At the DFT-LDA level, rock-salt TaC (Fm-3m) shows a calculated E_gap of 0.0 eV.
At the r2SCAN+rVV10 level, rhombohedral gold tin selenide (AuSn2Se4) (R-3m) shows a magnetization M of 0.0 μ_B/atom.
At the the study of doping limits (r2SCAN, against HSE06's band edges) level, cubic PtAsP (P213) shows a p-type Fermi level limit above E_v of -1.19 eV and an n-type Fermi-level limit below E_C of -0.85 eV.
According to r2SCAN+rVV10, CsCaAlTe3 (Cmcm) has an enthalpy of formation of -1.3 eV atom⁻¹.